Simulation summary

Within r²SCAN, ordered Pd₄Te₀.₅Se₀.₅ in C2, #5 (remark: doubtful: the cell and its end members may not have kept one structure) is found to have an E_mix (ref. Pd₄Te and Pd₄Se, both Fdd2) of -1.494 meV/atom.